First-principles data

## tetragonal Co₃PdAl₄ [P4/mmm]
r2SCAN results
shear modulus: 104 GPa
Young's modulus: 261 GPa
Poisson ratio: 0.25
density: 6.68 g/cm³
hydrostatic bulk modulus: 175 GPa
universal anisotropy index: 0.48

## tetragonal Ta₂Nb₅ [I4/mmm]
r2SCAN results
shear modulus: 30.0 GPa
Young's modulus: 85.2 GPa
Poisson ratio: 0.42
density: 10.9 g/cm³
hydrostatic bulk modulus: 183 GPa
universal anisotropy index: 1.9